InGaZnO4 (amorphous, quench rate = 270 K/ps), Zn atom (bonded to 4 O; 3.88 Å from the defect) at an O vacancy holding one H (charge -1; as H on metal; the missing O was bonded to 1 In, 1 Ga and 1 Zn; nearest metals Zn at 1.6 Å, In at 2.0 Å, Ga at 2.5 Å, Zn at 3.1 Å and Zn at 3.5 Å) / LAK on r²SCAN geometries (remark: such values missed their lab check; a learned potential made the glass; it may ionize in a larger cell; metals trap two of the electrons, and in HSE06 such forms are almost never as stable as charge +1; includes a lasting rearrangement of the glass; the sign means little, as η is near 1) / ⁶⁷Zn NQCC (C_Q): 30.0 MHz